{"compound": "amorphous In-Ga-Zn-O (In:Ga:Zn = 5:1:6)", "system": "O atom (neighbours Zn at 1.92 Å (which has 4 O), Zn at 1.99 Å (4 O), Zn at 2.13 Å (5 O), In at 2.18 Å (6 O)), undefected host, quenched structure no. 2", "method": "LAK ΔSCF on r2SCAN geometries", "remark": "not checked against measurements; a learned potential made the glass", "O 1s XPS binding energy shift vs. the mean over O atoms in the defect-free film [eV]": 0.09}
{"compound": "alpha-quartz SiO2", "system": "substitutional Au on the Si site, charge -1, atom: O with 1 Si at 1.60 Å and 1 Au at 1.95 Å, 1.9 Å from the defect", "method": "r2SCAN ΔSCF", "remark": "such values missed their lab check", "O 1s core-level binding energy shift from the defect-free crystal [eV]": -2.50, "O 1s initial-state CLS vs. defect-free bulk [eV]": -1.54, "final-state relaxation contribution to the O 1s BE shift from the perfect-lattice value [eV]": -0.96}
{"compound": "cubic Y2O3", "system": "substitutional Si on the Y site, charge +1, on the Y site with 6 O at 2.25 to 2.33 Å, atom: O with 3 Y at 2.14 to 2.16 Å, 3.0 Å from the defect", "method": "PBEsol ΔSCF on r2SCAN geometries", "remark": "such values missed their lab check", "O 1s core-level binding energy shift from the defect-free crystal [eV]": -0.31}
{"compound": "amorphous SiO2 between W(110) electrodes with 1.8 more O per nm²", "system": "O atom (bonded to 1 Si at 1.64 Å and 2 W at 2.18 Å; 1.7 Å into the amorphous SiO2 from the electrode's outer plane) in a stack", "method": "LAK ΔSCF on r2SCAN geometries", "remark": "atoms' shifts narrowly missed their lab check; one small model of the interface; the stack has a lower, rebuilt form; the shift's zero is unsure by a few tenths of an eV", "ΔBE(O 1s) vs. the mean in amorphous SiO2 at 3–5.5 Å from the metal [eV]": -1.46}
{"compound": "amorphous In-Ga-Zn-O (In:Ga:Zn = 1:1:4)", "system": "O atom (neighbours Zn at 1.90 Å (which has 4 O), Zn at 1.99 Å (4 O), In at 2.16 Å (6 O); 3.13 Å from the defect) at interstitial H (charge -1; as H on metal; nearest metals Zn at 1.7 Å, In at 1.9 Å, Zn at 2.5 Å, In at 2.9 Å and Zn at 3.2 Å)", "method": "HSE06 ΔSCF on r2SCAN geometries", "remark": "not checked against measurements; a learned potential made the glass; usually not the lowest form at this charge; without the cell's charged background, about 0.2 eV higher per unit of positive charge", "O 1s XPS binding energy shift vs. the mean over O atoms in the defect-free film [eV]": -1.02}
{"compound": "4H-SiC with SiO2 films on its polar faces (model 4)", "system": "O atom (bonded to 2 Si at 1.64 to 1.67 Å with an angle of 136°; 1.0 Å into the amorphous SiO2 from the interface at the Si face (0001) of 4H-SiC) in a stack", "method": "HSE06 ΔSCF", "remark": "atoms' shifts narrowly missed their lab check; one small model of the interface", "O 1s core-electron binding energy shift (ΔCEBE), with the a-SiO2 interior average set to zero [eV]": -0.74}
{"compound": "amorphous In-Ga oxide (In:Ga = 1:1)", "system": "O atom (neighbours Ga at 1.81 Å (which has 4 O), In at 2.06 Å (6 O), In at 2.30 Å (6 O); 2.9 Å from the defect) at an O vacancy (charge 0; the missing O was bonded to 1 In and 2 Ga; nearest metals Ga at 1.6 Å, In at 2.2 Å, Ga at 3.1 Å, Ga at 3.7 Å and In at 3.8 Å)", "method": "LAK ΔSCF on r2SCAN geometries", "remark": "not checked against measurements; a learned potential made the glass", "O 1s XPS binding energy shift vs. the mean over O atoms in the defect-free film [eV]": 0.09}
{"compound": "amorphous InGaZnO4 of low density (5.24 g/cm³)", "system": "O atom (of a hydroxyl; neighbours In at 2.12 Å (which has 5 O), In at 2.19 Å (6 O); H at 0.969 Å; 0.97 Å from the defect) at an O vacancy holding two H (charge +2; as one H on metal and a hydroxyl; the missing O was bonded to 2 In and 1 Ga; nearest metals Ga at 1.8 Å, In at 2.3 Å, In at 2.4 Å, Ga at 3.2 Å and In at 3.4 Å)", "method": "LAK ΔSCF on r2SCAN geometries", "remark": "a learned potential made the glass; without the cell's charged background, about 0.2 eV higher per unit of positive charge", "O 1s XPS binding energy shift vs. the mean over O atoms in the defect-free film [eV]": 1.82}
{"compound": "amorphous InGaZnO4 with an amorphous Al2O3 overlayer", "system": "O atom (bonded to 3 Al at 1.73 to 1.94 Å; 2.5 Å from the defect's centre; 5.1 Å into the amorphous Al2O3 from the interface) at an O vacancy (charge +2; 5.1 Å into the amorphous Al2O3 from the interface) in a stack", "method": "PBEsol ΔSCF on HSE06 geometries", "remark": "atoms' shifts narrowly missed their lab check; one small model of the interface; includes a wider rearrangement of the stack; the band offset between the layers probably has the wrong sign", "ΔEB(O 1s) referenced to the average line position inside the a-InGaZnO4 layer without the defect [eV]": 0.83, "initial-state component of the O 1s binding-energy shift, referenced to the average peak position inside the pristine a-InGaZnO4 [eV]": -0.47, "O 1s CLS, screening part (ref. mean line inside defect-free a-InGaZnO4) [eV]": 1.30}
{"compound": "amorphous HfO2 between TiN(001) electrodes", "system": "O atom (bonded to 4 Hf at 2.04 to 2.83 Å; 2.6 Å from the defect's centre; 4.5 Å into the amorphous HfO2 from the electrode's outer plane) at an O vacancy (4.3 Å into the amorphous HfO2 from the electrode's outer plane) in a stack", "method": "LAK ΔSCF on r2SCAN geometries", "remark": "atoms' shifts narrowly missed their lab check; one small model of the interface; the stack has a lower, rebuilt form", "ΔEB(O 1s) relative to the same atom in the defect-free system [eV]": 0.03}
{"compound": "HfO2/SiO2/Si(001) structure with nitridation of the SiO2 layer", "system": "O atom (bonded to 2 Hf at 1.93 to 1.94 Å with an angle of 128°; 5.1 Å into the amorphous HfO2 from the SiO2/HfO2 interface nearest the channel's upper face) in a stack", "method": "HSE06 ΔSCF", "remark": "atoms' shifts narrowly missed their lab check; one small model of the interface; includes this model's interface dipole", "O 1s core-level shift relative to the mean binding energy inside the amorphous SiO2 on the channel's top face [eV]": -1.88}
{"compound": "SiO2/Si(110)", "system": "O atom (bonded to 2 Si at 1.62 Å with an angle of 121°; 5.1 Å into the amorphous SiO2 from the interface) in a stack", "method": "r2SCAN ΔSCF on HSE06 geometries", "remark": "atoms' shifts narrowly missed their lab check; one small model of the interface", "O 1s core-electron binding energy shift (ΔCEBE), with the a-SiO2 interior average set to zero [eV]": -0.07}
{"compound": "amorphous In-Ga-Zn-O (In:Ga:Zn = 4:2:3)", "system": "O atom (of a hydroxyl; neighbours In at 2.20 Å (which has 5 O), In at 2.25 Å (5 O); H at 0.972 Å; 0.97 Å from the defect) at an O vacancy holding two H (charge +2; as one H on metal and a hydroxyl; the missing O was bonded to 4 In; nearest metals In at 2.1 Å, In at 2.3 Å, In at 2.6 Å, In at 2.6 Å and In at 3.3 Å)", "method": "LAK ΔSCF on r2SCAN geometries", "remark": "a learned potential made the glass; without the cell's charged background, about 0.2 eV higher per unit of positive charge", "O 1s XPS binding energy shift vs. the mean over O atoms in the defect-free film [eV]": 1.87}
{"compound": "monoclinic HfO2", "space_group": "P21/c, no. 14", "system": "complex of substitutional Si on the Hf site and an O interstitial, charge 0, on the O site with 4 Hf at 2.14 to 2.25 Å, atom: O with 1 O at 1.44 Å, 1 Si at 1.83 Å and 2 Hf at 2.30 to 2.74 Å, part of the defect", "method": "r2SCAN ΔSCF", "remark": "such values missed their lab check", "O 1s core-level binding energy shift relative to the average over O sites in the perfect crystal [eV]": 2.65, "O 1s initial-state CLS vs. site-averaged O in the defect-free host [eV]": 2.55, "screening contribution to the O 1s binding-energy shift vs. the oxygen site average in the pristine crystal [eV]": 0.10}
{"compound": "rhombohedral AlLaO3", "system": "complex of a La monovacancy and a H interstitial defect, charge -2, atom: O with 1 H at 0.97 Å, 2 Al at 1.99 Å and 3 La at 2.72 to 3.13 Å, 1.0 Å from the defect", "method": "r2SCAN ΔSCF", "remark": "such values missed their lab check", "O 1s core-level binding energy shift from the defect-free crystal [eV]": 2.25, "O 1s initial-state CLS vs. defect-free bulk [eV]": 1.43, "final-state relaxation contribution to the O 1s BE shift from the perfect-lattice value [eV]": 0.82}
{"compound": "amorphous In-Ga-Zn oxide (In:Ga:Zn = 2:3:1)", "system": "O atom (neighbours Ga at 1.86 Å (which has 4 O), Ga at 2.04 Å (4 O), Zn at 2.13 Å (4 O), In at 2.20 Å (6 O); 2.71 Å from the defect) at an O vacancy holding two H (charge 0; as two H on metals; the missing O was bonded to 1 In and 2 Ga; nearest metals Ga at 1.8 Å, In at 2.1 Å, Ga at 2.5 Å, Zn at 3.3 Å and Ga at 3.4 Å)", "method": "r2SCAN ΔSCF", "remark": "not checked against measurements; a learned potential made the glass", "O 1s XPS binding energy shift vs. the mean over O atoms in the defect-free film [eV]": 0.07}
{"compound": "amorphous In-Zn oxide (In:Zn = 1:1)", "system": "O atom (of a hydroxyl; neighbours Zn at 2.05 Å (which has 4 O), In at 2.11 Å (4 O); H at 0.977 Å; 0.98 Å from the defect) at an O vacancy holding two H (charge +2; as one H on metal and a hydroxyl; the missing O was bonded to 4 In; nearest metals In at 1.9 Å, In at 2.2 Å, In at 2.3 Å, In at 2.3 Å and Zn at 3.5 Å)", "method": "HSE06 ΔSCF on r2SCAN geometries", "remark": "a learned potential made the glass; without the cell's charged background, about 0.2 eV higher per unit of positive charge", "O 1s XPS binding energy shift vs. the mean over O atoms in the defect-free film [eV]": 1.92}
{"compound": "SiO2 on the polar faces of GaN", "system": "O atom (bonded to 1 H at 1.03 Å, 1 Si at 1.65 Å and 1 Ga at 1.94 Å; bonded to the added H; 1.8 Å into the amorphous SiO2 from the interface at the N face (000-1) of GaN) at interstitial H (charge +1; 2.4 Å into the amorphous SiO2 from the interface at the N face (000-1) of GaN) in a stack", "method": "HSE06 ΔSCF", "remark": "atoms' shifts narrowly missed their lab check; one small model of the interface", "ΔEB(O 1s) relative to the same atom in the defect-free system [eV]": 3.15}
{"compound": "amorphous ZrO2 on amorphous Al2O3", "system": "O atom (bonded to 3 Al at 1.73 to 1.90 Å; 2.2 Å from the defect's centre; 2.0 Å into the amorphous Al2O3 from the interface) at interstitial H (charge -1; 2.0 Å into the amorphous Al2O3 from the interface) in a stack", "method": "r2SCAN ΔSCF on HSE06 geometries", "remark": "atoms' shifts narrowly missed their lab check; one small model of the interface; includes a wider rearrangement of the stack", "ΔEB(O 1s) relative to the same atom in the defect-free system [eV]": -0.68}
{"compound": "amorphous Ga-Zn mixed oxide with a molar Ga-to-Zn ratio of 1:1", "system": "O atom (neighbours Ga at 1.90 Å (which has 3 O), Ga at 1.90 Å (5 O), Ga at 1.91 Å (4 O); H at 2.21 Å; 1.67 Å from the defect) at an O vacancy holding one H (charge -1; as H on metal; the missing O was bonded to 3 Ga; nearest metals Ga at 1.8 Å, Ga at 1.9 Å, Ga at 2.3 Å, Zn at 3.1 Å and Zn at 3.2 Å)", "method": "r2SCAN ΔSCF", "remark": "not checked against measurements; a learned potential made the glass; metals trap two of the electrons, and in HSE06 such forms are almost never as stable as charge +1; without the cell's charged background, about 0.2 eV higher per unit of positive charge", "O 1s XPS binding energy shift vs. the mean over O atoms in the defect-free film [eV]": -0.17}
{"compound": "amorphous InGaZn4O7 with an amorphous Al2O3 overlayer", "system": "O atom (bonded to 2 Al at 1.79 to 1.83 Å and 1 Zn at 2.11 Å; 4.1 Å from the defect's centre; 0.6 Å into the amorphous Al2O3 from the interface) at an O vacancy with 2 N in place of 2 O beside it (charge +2; 1.2 Å into the amorphous Al2O3 from the interface) in a stack", "method": "HSE06 ΔSCF", "remark": "atoms' shifts narrowly missed their lab check; one small model of the interface; includes a wider rearrangement of the stack; includes this model's interface dipole", "ΔEB(O 1s) referenced to the average line position inside the a-InGaZn4O7 layer without the defect [eV]": 1.07}
{"compound": "amorphous In-Ga-Zn-O (In:Ga:Zn = 3:2:1)", "system": "O atom (neighbours In at 2.04 Å (which has 5 O), In at 2.07 Å (4 O), In at 2.25 Å (4 O); 3.54 Å from the defect) at an O vacancy (charge 0; the missing O was bonded to 2 In and 1 Ga; nearest metals In at 1.8 Å, In at 2.3 Å, Ga at 2.6 Å, Ga at 3.0 Å and Ga at 3.3 Å)", "method": "LAK ΔSCF on r2SCAN geometries", "remark": "not checked against measurements; a learned potential made the glass; it may ionize in a larger cell", "O 1s XPS binding energy shift vs. the mean over O atoms in the defect-free film [eV]": -0.55}
{"compound": "diamond cubic Si", "space_group": "Fd-3m, no. 227", "system": "complex of a F interstitial defect and an O interstitial defect, charge -1, atom: O with 2 Si at 1.65 Å, part of the defect", "method": "r2SCAN ΔSCF", "remark": "such values missed their lab check; one k-point can split like atoms by about 0.3 eV", "O 1s XPS chemical shift vs. interstitial O (q = 0) [eV]": -0.57, "initial-state term of ΔEB(O 1s) (reference: interstitial O, defect charge 0) [eV]": -0.46, "final-state screening term in ΔEB(O 1s) relative to O_i(q = 0) [eV]": -0.11}
{"compound": "amorphous SiO2 with an amorphous Al2O3 overlayer", "system": "O atom (bonded to 4 Al at 1.80 to 2.25 Å; 4.6 Å from the defect's centre; 1.3 Å into the amorphous Al2O3 from the interface) at an O vacancy (charge 0; 0.5 Å into the amorphous SiO2 from the interface) in a stack", "method": "r2SCAN ΔSCF on HSE06 geometries", "remark": "atoms' shifts narrowly missed their lab check; one small model of the interface", "ΔEB(O 1s) relative to the same atom in the defect-free system [eV]": 0.10}